| formula | space group | system | method | result |
|---|---|---|---|---|
| Sc2SbTe | P4/mmm | (100) surface, ending in half a plane of ScSb over ScTe | r2SCAN+rVV10 | work function 3.81 eV |
| silver hexafluoroantimonate (AgSbF₆) | Ia-3 | V_F defect | HSE06 hybrid DFT | transition level above valence band (+1/0) 1.76 eV; transition level below conduction band (+1/0) 1.97 eV; transition level above valence band (0/-1) 2.13 eV; transition level below conduction band (0/-1) 1.60 eV |
| sodium hexachloroniobate (NaNbCl₆) | P2₁/c | V_Cl[0] defect, 4e (0.11, 0.75, 0.0), Cl-rich environment | r2SCAN+rVV10 | unrelaxed formation energy 3.05 eV; change of net moment 1 μB |
| Ca₂Al₃Si₄(101) surface | Cmc2₁ | Ca termination above Si and, on the other side, Ca termination above Al₂Si₂ | r2SCAN meta-GGA | mean surface energy 0.71 J/m²; mean tensile surface stress averaged over directions 1.2 N/m |